Formula, Symmetry, System, Method, Calculated smallest valence-to-conduction band gap at the same k-point [eV], measured
Cd5STe4 (1 0 0), "I-4m2, No. 119", 9.0 Å film, PBEsol, 1.247, -
BaCrO4, Pnma, "(100) surface, 13.5 Å film", HSE06, 4.122, bulk BaCrO4 (Pnma): band gap 2.63 eV
Ga2AlB2As5, R3m, "(11-20) surface, 3.7 Å film", HSEsol, 2.177, -
BiIn2GaS6 (0 1 0), "P2_1/m, No. 11", 3.8 Å film, HSE06, 3.428, -
CsAuTeSe2 (0 0 1), "C2/c, No. 15", 14.5 Å film, HSE06, 2.248, -
NbSe2IBr, "P-1, No. 2", "two-dimensional crystal, 2 layers", HSE12s, 1.936, -
CuIrS2 (11-20), "R-3m, No. 166", 14.3 Å film, HSE12s, 1.310, -
WSTe, "R3m, No. 160", -, HSE06+D3, 2.136, -
RbMgSbBr6, "P312, No. 149", -, HSE06, 3.826, -
CaSe2O5, C2/c, "(001) surface, 13.4 Å film", HISS, 5.643, -
ScAgSe2, "P2_12_12_1, No. 19", -, HSE12s, 1.837, -
BaMgS2 (0 1 0), "Pmmn, No. 59", 12.5 Å film, HISS, 3.405, -
Sn2Te3, "Pnma, No. 62", "two-dimensional crystal, 1 layer", HSE12, 0.691, -
ZnBi2F12, "P-1, No. 2", "two-dimensional crystal, 1 layer", HISS+SOC, 5.440, -
Li2MgTiO4, I-4m2, "(100) surface, 10.1 Å film", HSEsol, 3.633, -
AuGaTe2, "Ibam, No. 72", "two-dimensional crystal, 2 layers", SCAN, 0.672, -